r2SCAN+rVV10 predicts that trigonal Sb5Se5S2 [No. 164] has a theoretical density of 5.62 g/cm3, a signed distance to the hull of all other phases (positive above) of 82 meV/atom, a crystal binding energy relative to isolated atoms of 3.01 eV atom⁻¹ and a DOS at the Fermi level of 0.29 per eV per atom. r2SCAN gives the (101) facet of tetragonal tribarium silicate (Ba3SiO5) [No. 140] a γ_surf of 0.81 J/m². r2SCAN+rVV10 predicts that yttrium orthoaluminate perovskite has a magnetization M of 0.00 μ_B/atom. r2SCAN+rVV10 gives the (20-23) surface of SrIn2 [P63/mmc] a γ_surf of 0.91 J/m². r2SCAN gives the (110) facet of orthorhombic Ca2Cd5 [No. 72] a γ_surf of 0.60 J/m². r2SCAN+rVV10 gives monoclinic MgBe2Te3 [No. 9] an enthalpy of formation of -0.61 eV atom⁻¹. r2SCAN predicts that the (100) facet of α-strontium germanate has a γ_surf of 0.79 J/m². Kwant, on bands from HSE06 with spin-orbit coupling gives ilmenite sodium bismuthate a tunnelling current at a reverse bias of 0.3 V of -3.6 log₁₀ of A/cm². AMSET (on r2SCAN's bands) gives rhombohedral SrGa2Br6 [No. 146] a photodiode electron mobility μ_n of 5.0 cm2/V·s and a μ_h (photodiode) of 0.8 cm2/V·s. r2SCAN predicts that tetragonal Cu2CdGeTe4 [No. 121] has a magnetization M of 0.00 μ_B/atom. derived from AMSET without the carriers' screening of phonons (r2SCAN's bands fitted to HSE06's, with spin-orbit coupling), and from the phonons' Boltzmann equation (r2SCAN+rVV10) predicts that Ba3NbAs3O [Pnma] has a peak p-type ZT at 600 K with the lattice thermal conductivity scaled from 300 K of 0.128. r2SCAN+U gives orthorhombic Sr2Pb2CuFeO6 [No. 30] a computed VBM–CBM gap of 1.58 eV. r2SCAN gives monoclinic BaGaAlO4 [No. 5] a K_0 of 78 GPa. r2SCAN, harmonic predicts that tetragonal Ti4N5 [No. 87] has a lowest zone-centre optical mode frequency calculated with r2SCAN (negative if imaginary) of 92 cm^-1, an ω_max(Γ) (r2SCAN, no LO-TO splitting) of 640 cm^-1, a min. cell-doubling phonon freq. (r2SCAN, imaginary as negative) of 85 cm^-1, a softest unstable phonon frequency calculated with the r2SCAN functional (negative, or 0 if there is none) of 0 cm^-1, a maximum phonon frequency (r2SCAN) of 718 cm^-1 and a phonon DOS centroid (r2SCAN) of 407 cm^-1. r2SCAN+rVV10 gives the (010) surface of BaP2 [P21/c] an IP of 2.72 eV. an optimally tuned hybrid with spin-orbit coupling predicts that Cd4TeS3 [P-43m] has a computed VBM–CBM gap of 2.04 eV. G₀W₀@r2SCAN (with r2SCAN's spin-orbit coupling added) predicts that monoclinic SiSeS [No. 12] has a computed spin-orbit-corrected G0W0 minimum direct gap of 4.52 eV and a computed G₀W₀+SOC gap difference E_g(direct) − E_g(fundamental) of 0.40 eV. r2SCAN predicts that rhombohedral Ta2Nb3Mo2 [No. 166] has an enthalpy of formation of -0.10 eV atom⁻¹. r2SCAN+rVV10 gives SrY2O4 [Pnma] an energy of the next band above the CBM at the same k-point, relative to the CBM of 0.67 eV, a minimum splitting between the top two valence bands near the VBM of 0.00 eV, a smallest principal effective mass of holes of 2.52 mₑ, a highest hole effective mass in any crystal direction of 3.66 mₑ, an abs(E_v↑ − E_v↓) of 0.00 eV and a splitting between the top two valence bands at the VBM of 0.09 eV. r2SCANh gives monoclinic CuGaTeSe [No. 9] a high-frequency dielectric constant of 9.10, a lowest Γ-point optical vibrational wavenumber of 64 cm^-1 and an ω_max(Γ) with LO–TO splitting of 254 cm^-1. r2SCAN predicts that calcium ferrite-type magnesium aluminate has a theoretical density of 3.95 g/cm3, a signed distance to the hull of all other phases (positive above) of 90 meV/atom and a crystal binding energy relative to isolated atoms of 6.06 eV atom⁻¹. Experimentally, MgAl2O4 (Fd-3m) has a cohesive energy of 6.101 eV per atom. Experimentally, MgAl2O4 (spinel, Fd-3m) has a density of 3.58 g/cm³ (transparent ceramic). r2SCAN+rVV10 predicts that orthorhombic cesium tungstate (Cs2WO4) [No. 62] has an enthalpy of formation of -2.40 eV atom⁻¹. r2SCAN+rVV10 predicts that Ca4Te3S [P4/mmm] has an average volume per atom of 29.8 A^3/atom. r2SCAN with the gap of HSE06, with independent particles predicts that monoclinic SnGe4O9 [No. 5] has a max. principal RI (λ = 532 nm) of 1.98.